crystal & functional & remark & spread (σ) between samples of the ε(+1/-1) level, each charge at its own most stable site [eV] \\
\hline
interstitial H in amorphous In2O3 (in cells of 150 atoms) & HSE06 (relaxed in HSE06) & a learned potential made the glass; not checked against measurements; the RPA puts such levels lower in energy; some of its traps are shallow in r2SCAN, and may ionise in a larger cell & 0.30 \\